At the DFT-PBEsol level, trigonal Al2Co7Ni in P3m1 (at 20 GPa) shows a density of states within about 0.2 eV of the Fermi level of 0.978 states/eV per atom, a spin polarisation near the Fermi level of -34.22 % and a largest spin moment on one atom of 1.553 μB.
At the DFT-HSE06 level, tetragonal IrPtCuAl6 in P4mm shows a density of states within about 0.2 eV of the Fermi level of 0.312 states/eV per atom.
At the TM level, Ta3Co5 in Cmmm shows a density of states within about 0.2 eV of the Fermi level of 0.928 states/eV per atom.
According to DFT-PBEsol, tetragonal Hf4AgIn3 in I4/mmm (+3% biaxial strain in the (100) plane) has a density of states within about 0.2 eV of the Fermi level of 0.777 states/eV per atom, an energy relative to the unstrained cell of 14.70 meV/atom and a mean in-plane stress, positive in tension of 3.761 GPa.
At the HLE17 level, monoclinic Ag3Cu5 in P2/m (+1.5% biaxial strain in the (001) plane) (remark: doubtful: the k-mesh, or the interpolation on it, may be too coarse) shows a density of states within about 0.2 eV of the Fermi level of 0.263 states/eV per atom.
At the LAK level, Mo3Pt2NiSi3 in P3m1 shows a density of states within about 0.2 eV of the Fermi level of 0.500 states/eV per atom.
According to DFT-r2SCAN, orthorhombic SrCuO2 in Cmmm has a density of states within about 0.2 eV of the Fermi level of 0.274 states/eV per atom, a shear modulus (Hill average) of 47.69 GPa, a Young's modulus (Hill average) of 125.7 GPa, a Poisson's ratio (Hill average) of 0.318, a longitudinal speed of sound in a polycrystal of 5.581 km/s and a transverse speed of sound in a polycrystal of 2.885 km/s.
At the rMS-RPBEl level, cubic Mn6FeGaO2 in Fm-3m (on the lattice of Mn6FeGaN2) shows a density of states within about 0.2 eV of the Fermi level of 0.734 states/eV per atom, a spin polarisation near the Fermi level of -4.55 % and a largest spin moment on one atom of 2.801 μB.
According to BEEF-vdW, orthorhombic Nb5Sb in Cmmm (on the lattice of Nb5Bi) has a density of states within about 0.2 eV of the Fermi level of 0.877 states/eV per atom.
According to DFT-r2SCAN, tetragonal NbW4Mo5 in P4/mmm (+1% uniaxial strain along [001]) (remark: doubtful) has a density of states within about 0.2 eV of the Fermi level of 0.579 states/eV per atom.
According to DFT-HSE06, tetragonal RbMnS2 in I-4m2 (on the lattice of RbMnSe2) has a density of states within about 0.2 eV of the Fermi level of 0.311 states/eV per atom, a spin polarisation near the Fermi level of 100 % and a largest spin moment on one atom of 4.095 μB.
At the r2SCAN+SOC level, trigonal Ba2NiAg3Si2 in P3m1 (at 2 GPa) shows a density of states within about 0.2 eV of the Fermi level of 0.414 states/eV per atom.
At the DFT-PBEsol level, rhombohedral Ca4Zn2Al in R-3m shows a density of states within about 0.2 eV of the Fermi level of 0.734 states/eV per atom.
At the DFT-HSE06 level, NaZr3O6 in Cm shows a density of states within about 0.2 eV of the Fermi level of 0.167 states/eV per atom.
At the mBEEF level, LaAu2ZnGe in P4/nmm (remark: doubtful) shows a density of states within about 0.2 eV of the Fermi level of 0.521 states/eV per atom.
At the DFT-PBEsol level, rhombohedral Mn5Ga2C3 in R-3m (on the lattice of Ti5Ga2C3) shows a density of states within about 0.2 eV of the Fermi level of 0.626 states/eV per atom, a spin polarisation near the Fermi level of -31.78 % and a largest spin moment on one atom of 2.465 μB.